Simulation summary

compound & space group & system & functional & remark & result & experiment \\
\hline
PdNi₅(101̄0) slab & P3̄m1 & 6.6 Å film & DFT-LDA & doubtful: it includes the strain energy of another functional's geometry & surface energy γ 2.51 J m-2 & - \\
CdPbO₃ & R3̄ & N_O defect, 1 in 18 & r2SCAN meta-GGA & doubtful: two programs disagree under PBEsol & largest local spin magnetic moment μ_spin 0.806 μB & - \\
SnGe₈Si & R3m & Al_Ge defect (site 4 of 8), 1 in 24 & DFT-LDA & - & density of states N(E) averaged over approximately E_F ± 0.4 eV 0.122 states/eV per atom & - \\
Y₂LuScO₆ & P6̄m2 & N_O defect (next to 3 Lu), 1 in 18 & GAM & doubtful: it includes the strain energy of another functional's geometry & energy of substitution 5.41 eV & - \\
SiAsS & P1̄ & isolated sheet, 2 layers & rev-vdW-DF2 & - & cleavage energy E_cl 0.30 J m-2 & - \\
ZrPt₄Pd & Cmcm & - & GGA-PBEsol & - & calculated E_g 0.00 eV & - \\
W2TiVO8 & Imm2 & neutral O interstitial, 36-atom cell & r2SCAN meta-GGA & - & density of states N(E) averaged over approximately E_F ± 0.4 eV 0.311 states/eV per atom; spin polarisation near the Fermi level 13.36 %; total magnetization of the cell 6.606 μB & - \\
Cu2HgSiSe2Te2 & C2 & Cl substituting for Se, 1 in 8 & HSE06 hybrid DFT & doubtful & energy of substitution 0.61 eV & - \\
theta-Al₂Cu & - & Ir_Cu defect, 12.5% Ir & r2SCAN meta-GGA & - & lattice parameter along the a axis 6.028 Å; lattice constant c 4.811 Å; average of the 10 shortest interatomic distances from the doping site 2.549 Å; ΔV_atom/V_atom 1.169 % & - \\
body-centered cubic vanadium & - & Sn_V defect, 1 in 32 & WC & - & density of states N(E) averaged over approximately E_F ± 0.4 eV 1.496 states/eV per atom & - \\
SnPtO4 & I41md & (110) surface, 6.9 Å film & MACE-MPA-0 (machine-learned potential) & - & surface energy γ 1.25 J m-2 & - \\
Pd11PtAl4 & Amm2 & - & GGA-PBEsol & - & density ρ 10.69 g/cc; avg. NN distance r_NN 2.595 Å; lattice parameter along the a axis 7.852 Å; b-axis length 7.646 Å; lattice constant c 7.623 Å; average distance between Pt and its 12 nearest neighbours 2.706 Å & - \\
MgZnScAs₂ & P3m1 & - & SG4 & - & density of states N(E) averaged over approximately E_F ± 0.4 eV 0.447 states/eV per atom & - \\
Co₄PdNi(010) slab & Amm2 & 3.8 Å film & PBEsol+DMFT & - & max. long-lived d moment (PM state) 1.749 μB; largest instantaneous d-shell moment m_inst 1.936 μB & - \\
FeCoAl₂ & Pmma & - & GGA-PBEsol & - & density of states N(E) averaged over approximately E_F ± 0.4 eV 0.763 states/eV per atom; spin polarisation near the Fermi level -36.94 %; largest local spin magnetic moment μ_spin 0.545 μB & - \\
Y₂Pt₄Ga₃Si & C222 & - & r2SCAN meta-GGA & - & density of states N(E) averaged over approximately E_F ± 0.4 eV 0.395 states/eV per atom & - \\
VCr₂Mn₃ & P4/mmm & Mo_Cr defect, 1 in 8 & r²SCAN+rVV10 & doubtful: it includes the strain energy of another functional's geometry & energy of substitution 0.11 eV & - \\
HfAgZn & P6̄2m & - & GGA-PBEsol & - & heat of formation -0.10 eV/atom & - \\
Sr₂IrCuO₆ & I4/m & - & SevenNet-0 (machine-learned potential) & not the ground state; doubtful: it relaxed to a cell whose proportions differ from the given one's by over 8% & elastic tensor component C44 35.95 GPa; ν (Hill average) 0.337; longitudinal wave velocity of the polycrystalline aggregate 4.696 km s⁻¹; polycrystalline shear wave velocity 2.327 km s⁻¹; elastic-constant Debye temperature T_D 333.9 K & - \\
Mg₃Rh₂NiIn₃(101̄0) slab & P6̄2m & 6.5 Å film & GGA-PBEsol & - & surface energy γ 1.39 J m-2 & - \\
LaPtAuSi₂ & - & slab cut parallel to the (100) plane, about 11 Å thick (on the ordered crystal's own axes), with Zn for the outermost Au & HISS+SOC & - & calculated E_g 0.00 eV & - \\
ceria (cerium dioxide) & Fm3̄m & (111) face, 12.5 Å film & TASK & - & CBM depth below vacuum 3.92 eV & CeO2 (Fm-3m): electron affinity = 4 eV (from conduction band minimum versus vacuum) \\
Ta₄W₄Mo₃ & C2/m & - & HISS & - & density of states N(E) averaged over approximately E_F ± 0.4 eV 0.461 states/eV per atom & - \\
Y6BiSb2O6 & Fmmm & - & MS0 & - & calculated E_g 0.00 eV & - \\